At the DFT (r2SCAN) level, GdCr3Si2 [P6/mmm] shows a bulk elastic modulus of 96 GPa. At the DFT (r2SCAN) level, GdBeGe [P-6m2] shows a magnetic moment of 2.5 Bohr magnetons per atom. According to r2SCAN+rVV10, Ga2CrS4 [C2/m] has a magnetic moment of 0.0 Bohr magnetons per atom. At the DFT (r2SCAN) level, HfTiNi6 [P4/mmm] shows a V/N of 12 A^3/atom. According to r2SCAN+rVV10, PbU2O4Cl4 [P2_1/m] has a bulk elastic modulus of 46 GPa. According to r2SCAN+U, MnAsO4 [P2_1/c] has a maximum local moment m_max of 3.33 μ_B, a magnetic polarization J of 0.00 T and an energetic preference for ferromagnetism over the lowest-lying alternative ordering of -2.4 meV per magnetic atom. At the DFT (r2SCAN) level, Gd2ScSi2 [P4/mbm] shows a calculated density of 6.08 g/cc, a cohesive energy per atom of 5.07 eV/atom and an electronic DOS g(EF) of 0.43 per eV per atom. According to DFT (r2SCAN), HfZr5Rh3 [Fmmm] has a formation energy of -0.6 eV/atom. At the DFT (r2SCAN) level, MnCoIrGe [P4_2/mmc] shows a calculated density of 12.09 g/cc, an energy above the convex hull of competing phases of 39 meV atom⁻¹, a cohesive energy per atom of 5.05 eV/atom and an electronic DOS g(EF) of 0.22 per eV per atom. According to DFT (r2SCAN), LiBaP3O9 [R3] has a formation energy of -2.6 eV/atom. At the r2SCAN+U level, RbMnCrF6 [F-43m] shows a calculated density of 3.83 g/cc and an energy above the convex hull of competing phases of 8 meV atom⁻¹. In the lab, RbMnCrF6 (cubic, Fd-3m) shows a density of 3.768 g/cm³ (X-ray density). At the r2SCAN+rVV10 level, Hg3ScBr6 [C2/m] shows a magnetic moment of 0.0 Bohr magnetons per atom. At the DFT (r2SCAN) level, CsCu3Se3 [Pm-3n] shows a formation energy of -0.5 eV/atom. According to hybrid DFT (HSE06), Sn2(PO4)Cl [Ama2] has a calculated bandgap of 3.5 eV. At the r2SCAN (on a learned potential's structures, which DFT didn't relax again where its forces were small, with any size correction from that potential's own relaxations) level, Li2SiO3 [Cmc2_1] (ion: Li, by: vacancy, directions: 1) shows a migration energy for vacancy-mediated Li diffusion along the most favorable pathway of 0.19 eV. At the r2SCAN+rVV10 level, OsTcCl6 [P-31m] shows a formation energy of -0.8 eV/atom. According to HSEsol, MgZn2P2 [P42/nmc] has a V/N of 19 A^3/atom. According to hybrid DFT (HSE06), NiAs-type MnO [P6_3/mmc] has a calculated direct gap Eg^dir of 3.64 eV and a calculated density of 5.40 g/cc. Experimentally, MnO (manganosite, Fm-3m) has a density of 5.36 g/cm³ (specific gravity of mineral). At the DFT (r2SCAN) level, LuSnSbO6 [P312] shows a calculated density of 7.42 g/cc, an energy above the convex hull of competing phases of 31 meV atom⁻¹ and a cohesive energy per atom of 5.35 eV/atom. According to DFT (r2SCAN), NaCd4As3 [R-3m] has a rigidity modulus of 21 GPa and a Young's modulus E of 54 GPa. According to r2SCAN+rVV10, K4Ra2SnAs4 [P63cm] has a calculated bandgap of 0.7 eV. At the DFT (r2SCAN) level, AgF3 [R-3c] shows a calculated bandgap of 0.3 eV. At the DFT (r2SCAN) level, HfRuPt2 [P4/mmm] shows a rigidity modulus of 142.4 GPa. At the DFT (r2SCAN) level, SiAsH [P2_13] shows a magnetic moment of 0.0 Bohr magnetons per atom. At the derived from r2SCAN and from the RPA on formation and cohesion (on PBEsol's orbitals) level, MoN2 [P6_3/mmc] shows a ΔEf(RPA) − ΔEf(DFT) of 0.21 eV/atom. According to DFT (PBE), BaZn2Ge2 [I4/mmm] has a magnetic moment of 0.0 Bohr magnetons per atom. According to DFT (r2SCAN), Li4SnS4 [I4_1/a] has a formation energy of -1.1 eV/atom. At the the learned potential PET-OMATPES, at its own relaxed structure and not DFT's level, NiUN2Br2 [Pmma] shows a volume V after geometry optimisation with a machine-learned force field of 19.41 A^3/atom, a formation energy from a machine learning potential at its own optimized geometries of -0.921 eV/atom and an energy relative to competing phases from a machine-learning potential at its own optimized geometries of 229 meV atom⁻¹. At the hybrid DFT (HSE06) level, Na2SrSbH [P4/mmm] shows a magnetic moment of 0.0 Bohr magnetons per atom. At the r2SCAN+rVV10 level, Zn(OH)2 [P2_12_12_1] shows a calculated density of 3.21 g/cc, an energy above the convex hull of competing phases of 8 meV atom⁻¹ and a cohesive energy per atom of 3.71 eV/atom. Experiment gives it a density of 3.053 g/cm³ (ε). At the DFT (PBE) level, Cs2ZnHfTe4 [I-42m] shows a calculated density of 5.32 g/cc, an energy above the convex hull of competing phases of 66 meV atom⁻¹ and a cohesive energy per atom of 3.14 eV/atom. At the r2SCAN+rVV10 level, NeHg2Cl4 [I-4] shows a calculated bandgap of 2.2 eV.